Hf_Ta in TaN (tantalum nitride) (space group P6̄2m) (most stable of the symmetry-inequivalent sites, chemical-potential limits from the pure elements or the onset of spontaneous vacancies, other compounds neglected) was studied in PBEsol on r2SCAN geometries (remark: not checked against measurements; may not be converged with the cell's size), where its defect formation energy of dissolved Hf, Ta-rich chemical potentials, bulk Hf reference equals -1.39 eV and its defect formation energy of dissolved Hf, N-rich chemical potentials, bulk Hf reference equals -4.08 eV.

The recoil ejection of Hf from the surface of rearranged form of bare monoclinic HfO2(001), then modified (O replaced by S: 2.8 per nm²) (kick along the outward normal to the Hf atom, which has 4 Hf-O and 2 Hf-S bonds to the surface and lies 1.16 Å below the highest atom, 1.06 nm² cell at 0 K) was studied in r2SCAN+rVV10 on r2SCAN geometries (remark: not checked against measurements), where its energy required to fully detach neutral Hf without re-optimisation of any atomic positions equals 22.22 eV.